Calculated properties

compound, symmetry, method, remark, result
monoclinic AlAsGa₂Te₃, Cm, r2SCAN+rVV10, -, electron mass (at 7° from c) 0.18 m_e; electron mass (along b) 0.29 m_e; electron mass (at 7° from the normal to the bc plane) 0.35 m_e
K2CuAsCl6, C2, r2SCAN+rVV10 shifted to the HSE06 gap, -, refractive index at 589 nm (along b) 2.17; refractive index at 589 nm (at 18° from c) 2.22; refractive index at 589 nm (at 56° from a) 2.37
tetragonal LiNd₅S₈, I4̄, r2SCAN shifted to the HSE06 gap, 4f levels left out, calculated onset above band gap 0.29 eV; onset of direct absorption at 10 per μm 3.41 eV; direct absorption at 589 nm 0.00 per μm; efficiency of an ideal solar cell 0.5 μm thick by direct absorption 5.6 %
D8m pentatungsten trisilicide, -, DFT-r2SCAN, -, volume 14 Å³ per atom
cubic O₇Pb₂Pm₂, Fd3̄m, DFT-r2SCAN, 4f levels left out, energy above hull 0.0 meV/atom; density 8.51 g/cm³; formation energy with spin-orbit coupling -2.260 eV/atom
hexagonal CoHf₆Sn₂, P6̄2m, DFT-r2SCAN, "metallic, and in good metals electrons carry most of the heat", bulk over shear modulus 1.80; longitudinal sound speed 4.28 km/s; transverse sound speed 2.42 km/s; mean sound speed 2.69 km/s; Debye temperature 292 K; minimum lattice thermal conductivity 0.68 W/(m K)
orthorhombic La₃O₇Pu, Cmcm, r2SCAN+U, -, mean Bader charge (La) 2.15 e; mean Bader charge (Pu) 2.58 e; mean Bader charge (O) -1.29 e
orthorhombic AgAuBaTe₂, Cmme, r2SCAN+rVV10, -, distance to the next valence band 0.75 eV
monoclinic C₅H₄BrCl₂CuN, C2/c, r2SCAN+rVV10, -, quadrupole coupling size (Cu) 71.8 MHz; highest NQR line (Cu) 35.9 MHz; field gradient Vzz (Br) 76.0 ×10²¹ V/m²; field gradient's asymmetry (Br) 0.12; quadrupole coupling size (Br) 567 MHz; highest NQR line (Br) 284 MHz
rhombohedral Ag₂Au₄CaSn, R3̄m, DFT-r2SCAN, -, states at Fermi level with spin-orbit coupling 0.24 per eV per atom
hexagonal Ge₂In₃Mg₃Pd, P6̄2m, DFT-r2SCAN, -, interband ε2 (0.5 eV) 10; interband ε2 (0.75 eV) 39; interband ε2 (1 eV) 29; interband ε2 (1.25 eV) 41; interband ε2 (1.5 eV) 50; interband ε2 (2 eV) 34
tetragonal CrK₄S₄, P4₂/nmc, r2SCAN+rVV10, -, mean Bader charge (K) 0.81 e; mean Bader charge (Cr) 1.37 e; mean Bader charge (S) -1.15 e
AuNb8Se20, C2/m, r2SCAN+rVV10, -, mean Bader basin volume (Au) 21.4 Å³; mean Bader basin volume (Nb) 13.6 Å³; mean Bader basin volume (Se) 26.4 Å³
tetragonal Ag₂Ga₂Mg, I4/mmm, DFT-r2SCAN, -, mean Bader charge (Mg) 1.54 e; mean Bader charge (Ag) -0.86 e; mean Bader charge (Ga) 0.09 e
rhombohedral Ag₂PdPt, R3m, DFT-r2SCAN, -, states at the Fermi level 0.42 per eV per atom
Nb6VRh, Pm-3, DFT-r2SCAN, -, unscreened plasma energy of free electrons 3.93 eV; lowest plasmon 10.40 eV; plasmonic quality −ε1/ε2 at 633 nm 0.25; sunlight absorbed by an opaque piece 32 %; daylight through a 10 nm film 12 %; mean interband ε2 from 800 to 2500 nm 68